Crystal  Space group  Case  observed  Theory  Remark  Result
ordered InAl₀.₅Ga₀.₅O₃  Cm, monoclinic  (100) plane strained biaxially by -4.5%, remaining dimensions unchanged  -  PBEsol  -  average distance from each atom to its closest neighbor 1.831 Å; min. O–1NN distance 1.728 Å; maximum distance from O to its first-shell neighbors 1.831 Å
InGaO₃  Cm, monoclinic  +2% axial strain in the [010] direction  -  PBEsol  -  a-axis lattice constant 12.12 Å; lattice constant b 3.240 Å; cell length c 6.401 Å; density 6.399 g/cm^3; average distance from each atom to its closest neighbor 1.958 Å; min. Ga–1NN distance 1.885 Å
YPO₄  I4₁/amd, tetragonal  using the YAsO₄ cell parameters  -  PBE  -  average distance from each atom to its closest neighbor 1.719 Å; average distance from the P site to its 4 nearest neighbors 1.577 Å
Ca3Pb  Pm-3m  -1.6% uniaxial strain along [001]  -  PBE  -  mean Fermi speed 2.505 10⁵ m/s; strain energy 0.942 meV/atom; σ_uniaxial (tensile > 0) -0.662 GPa
Cr7CdO12  Im-3  -  -  PBE+U  -  cell volume per atom 10.4 Å³ per atom
LiNbO₃  R3m, rhombohedral  -  LiNbO3 (R3c): electronic permittivity 4.5 (single crystal, at 1060 nm, square of refractive index at 1.06 um), refractive index 2.31 (average index), size of the birefringence 0.09 (single crystal, at 589 nm)  PBE  -  minimum optical phonon frequency ω_min at the Γ point (imaginary modes negative) 153.0 cm^-1; mean high-frequency relative permittivity 4.765; polarization-averaged long-wavelength refractive index 2.183; Δn (ne − no) -0.155
Li2TaNbO6  R-3  +0.8% biaxial strain in the (0001) plane  -  PBEsol  -  a-axis lattice constant 5.207 Å; cell length c 13.65 Å; density 5.965 g/cm^3; average distance from each atom to its closest neighbor 1.989 Å; min. Li–1NN distance 2.014 Å; maximum distance from Li to its first-shell neighbors 2.014 Å
LaGe₂TaO₈  I4̄m2, tetragonal  -  -  PBEsol+U  -  cell volume per atom 12.6 Å³ per atom
ordered Ge₀.₂₅Si₀.₇₅O₂  C2/m, monoclinic  (100) plane strained biaxially by +1%, remaining dimensions unchanged  -  PBEsol  doubtful  strain energy 3.248 meV/atom
Ni2Ge  P63/mmc  at 6 GPa  -  PBEsol  -  cell volume per atom 11.1 Å³ per atom
HInO₂  Pmn2₁, orthorhombic  -  -  PBE  -  Voigt–Reuss–Hill shear modulus 59.69 GPa; Young's modulus (Voigt–Reuss–Hill average) 152.4 GPa; polycrystalline Poisson's ratio ν (Hill average) 0.277; isotropic aggregate VP 5.729 km s⁻¹; speed of sound (shear waves, polycrystal) 3.184 km s⁻¹
cubic SrZrO₃  Pm3̄m, cubic  -  SrZrO3 (Pnma): Poisson's ratio 0.25  RPBE  -  polycrystalline Poisson's ratio ν (Hill average) 0.245; isotropic aggregate VP 7.165 km s⁻¹; speed of sound (shear waves, polycrystal) 4.166 km s⁻¹; elastic Debye temperature θD 559.1 K